| formula | space group | method | remark | aggregate compressional wave velocity V_P [km s⁻¹] | aggregate shear-wave velocity V_S [km s⁻¹] | θ_D from elastic constants [K] |
|---|---|---|---|---|---|---|
| BaSrFe₂N₆ | Fm3̄m | DFT-r2SCAN | doubtful | 6.381 | 3.683 | 527.5 |
| MgYRh4 | F-43m | PET-OMAD-S (machine-learned potential) | - | 5.395 | 2.801 | 367.3 |
| Co₄Ni | I4/m | DFT-PBEsol | - | 6.483 | 3.521 | 535.8 |
| LiTl₂AlCl₆ | Fm3̄m | SevenNet-0 (machine-learned potential) | - | 3.007 | 1.558 | 178.7 |